Within r2SCAN, scandium titanium phosphide (ScTiP) (P4/nmm) (remark: metallic, and in good metals electrons carry most of the heat) is found to have a κ_el at 300 K from the Wiedemann–Franz relation of 17 W/(m·K), a ratio of bulk to shear moduli (K/G) of 1.58, a longitudinal speed of sound of 7.52 km s⁻¹, a shear wave velocity of 4.40 km s⁻¹, a Debye sound velocity v_D of 4.88 km s⁻¹, a Debye temperature of 569 K and an amorphous limit of the lattice thermal conductivity of 1.4 W/(m·K).
Within r2SCAN, Ti2CdC (P63/mmc) (remark: metallic, and in good metals electrons carry most of the heat) is found to have a κ_el at 300 K from the Wiedemann–Franz relation of 45 W/(m·K), a ratio of bulk to shear moduli (K/G) of 1.76, a longitudinal speed of sound of 5.97 km s⁻¹, a shear wave velocity of 3.39 km s⁻¹, a Debye sound velocity v_D of 3.77 km s⁻¹, a Debye temperature of 456 K and an amorphous limit of the lattice thermal conductivity of 1.2 W/(m·K).
Within r2SCAN, L21 AgAuZn2 (remark: metallic, and in good metals electrons carry most of the heat) is found to have a κ_el at 300 K from the Wiedemann–Franz relation of 110 W/(m·K), a ratio of bulk to shear moduli (K/G) of 4.66, a longitudinal speed of sound of 3.70 km s⁻¹, a shear wave velocity of 1.51 km s⁻¹, a Debye sound velocity v_D of 1.71 km s⁻¹, a Debye temperature of 204 K and an amorphous limit of the lattice thermal conductivity of 0.60 W/(m·K).
Within r2SCAN, Mg3TiRh4 (P4/mmm) (remark: metallic, and in good metals electrons carry most of the heat) is found to have a κ_el at 300 K from the Wiedemann–Franz relation of 110 W/(m·K), a ratio of bulk to shear moduli (K/G) of 1.98, a longitudinal speed of sound of 5.73 km s⁻¹, a shear wave velocity of 3.15 km s⁻¹, a Debye sound velocity v_D of 3.51 km s⁻¹, a Debye temperature of 428 K and an amorphous limit of the lattice thermal conductivity of 1.1 W/(m·K).